[ωB97X-D3(BJ)] gaseous Se(tBu)Cl, name: (tert-butyl)chloroselenium: zero-point energy correction = 3.373 eV
[ωB97X-D3(BJ)] gaseous FeOF, name: fluorooxoiron (remark: a ground state's spin is unsure): zero-point energy correction = 0.100 eV
[ωB97X-D3(BJ)] gaseous LaCp2, name: bis(cyclopentadienyl)lanthanum: zero-point energy correction = 4.559 eV
[ωB97X-D3(BJ)] gaseous As(O)H2, name: dihydridooxoarsenic: zero-point energy correction = 0.470 eV
[ωB97X-D3(BJ)] gaseous InMe2(Me-amd)⁻, doublet, rearranged, anion of: (N,N'-dimethylacetamidinato)dimethylindium (remark: the ion is at best metastable): zero-point energy correction = 5.466 eV
[ωB97X-D3(BJ)] gaseous Ti(OiPr)4, name: tetraisopropoxotitanium (TTIP): zero-point energy correction = 10.783 eV
[ωB97X-D3(BJ)] gaseous WCp(CO)2, name: dicarbonyl(cyclopentadienyl)tungsten (remark: a ground state's spin is unsure): zero-point energy correction = 2.777 eV
[ωB97X-D3(BJ)] gaseous Sn(NH2)⁺, singlet, cation of: amidotin: zero-point energy correction = 0.654 eV